Simulation summary

monoclinic MgMn<sub>6</sub>O<sub>12</sub> (Cc) was studied in r²SCAN, where its atomic volume equals 10 Å^3/atom.
hexagonal Mg<sub>6</sub>GaGe<sub>2</sub> (P-62m) was studied in r2SCAN+rVV10, where its signed spin polarisation of the current (majority +, minority −) equals 0.00 %, its root mean square Fermi velocity equals 8.14 10⁵ m/s, its smallest principal plasma frequency equals 2.81 eV, its ρ × λ equals 23.3 10⁻¹⁶ Ω m², its minimum ρλ over the transport axes equals 12.1 10⁻¹⁶ Ω m² and its ρ<sub>0λ</sub> along the worst transport axis equals 43.5 10⁻¹⁶ Ω m².